Computed values

compound & space group & case & theory & result \\
\hline
LaCoNb$_2$O$_7$Br & P4/mmm, #123 & +1.5% biaxial strain in the (001) plane, other dimensions held & PBEsol+DMFT & largest lasting moment of a d shell in the paramagnet 2.858 μB; largest instantaneous moment of a d shell 2.890 μB \\
La$_4$PdPt$_3$Si$_4$ & P1, #1 & P1 order & PBEsol+DMFT & largest lasting moment of a d shell in the paramagnet 0.005 μB; largest instantaneous moment of a d shell 0.741 μB; mass enhancement of the quasiparticles 1.001 \\
FeMg$_6$Ge$_2$ & P-62m, #189 & -1.5% biaxial strain in the (11-20) plane & PBEsol+DMFT & largest lasting moment of a d shell in the paramagnet 1.372 μB; largest instantaneous moment of a d shell 1.947 μB; mass enhancement of the quasiparticles 3.224 \\
CaPdCl4 & I4/mcm & - & PBEsol+DMFT & largest lasting moment of a d shell in the paramagnet 0.022 μB; largest instantaneous moment of a d shell 0.804 μB \\
NbCo3Si2 & P4/mmm & on the lattice of NbCo3Al2 & PBEsol+DMFT & largest lasting moment of a d shell in the paramagnet 0.248 μB; largest instantaneous moment of a d shell 1.732 μB; mass enhancement of the quasiparticles 1.481 \\
TiCrP & P-62m, #189 & +2.4% biaxial strain in the (0001) plane & PBEsol+DMFT & largest lasting moment of a d shell in the paramagnet 0.266 μB; largest instantaneous moment of a d shell 1.937 μB; mass enhancement of the quasiparticles 1.289 \\
YRu$_2$GeP & I4mm, #107 & - & PBEsol+DMFT & largest lasting moment of a d shell in the paramagnet 0.053 μB; largest instantaneous moment of a d shell 1.442 μB; mass enhancement of the quasiparticles 1.071 \\
TiRhCoGe & R3m, #160 & +0.8% biaxial strain in the (0001) plane & PBEsol+DMFT & largest lasting moment of a d shell in the paramagnet 0.995 μB; largest instantaneous moment of a d shell 1.568 μB \\
YPd$_2$Ge$_2$ & I4/mmm, #139 & - & PBEsol+DMFT & largest lasting moment of a d shell in the paramagnet 0.005 μB; largest instantaneous moment of a d shell 0.744 μB; mass enhancement of the quasiparticles 1.014 \\
SrRuSe$_3$ & Pnma, #62 & - & PBEsol+DMFT & largest lasting moment of a d shell in the paramagnet 0.303 μB; largest instantaneous moment of a d shell 1.495 μB; mass enhancement of the quasiparticles 1.185 \\
LuTi$_3$N$_4$ & P6$_3$/mmc, #194 & - & PBEsol+DMFT & largest lasting moment of a d shell in the paramagnet 0.101 μB; largest instantaneous moment of a d shell 1.418 μB; mass enhancement of the quasiparticles 1.144 \\
Zr2NiAu3 & P4mm & - & PBEsol+DMFT & largest lasting moment of a d shell in the paramagnet 0.028 μB; largest instantaneous moment of a d shell 1.006 μB; mass enhancement of the quasiparticles 1.048 \\
RePd$_2$Co & I4/mmm, #139 & on the lattice of MnPd2Co & PBEsol+DMFT & largest lasting moment of a d shell in the paramagnet 0.417 μB; largest instantaneous moment of a d shell 1.541 μB; mass enhancement of the quasiparticles 1.327 \\
RuCo3Ag & R3m & at 2 GPa & PBEsol+DMFT & largest lasting moment of a d shell in the paramagnet 1.179 μB; largest instantaneous moment of a d shell 1.733 μB; mass enhancement of the quasiparticles 2.683 \\
WIr$_3$Co$_2$ & C2/m, #12 & -2.25% uniaxial strain along [001], other dimensions held & PBEsol+DMFT & largest lasting moment of a d shell in the paramagnet 0.425 μB; largest instantaneous moment of a d shell 1.529 μB; mass enhancement of the quasiparticles 1.419 \\
NaRuS2 & P-3m1 & - & PBEsol+DMFT & largest lasting moment of a d shell in the paramagnet 0.492 μB; largest instantaneous moment of a d shell 1.478 μB; mass enhancement of the quasiparticles 1.520 \\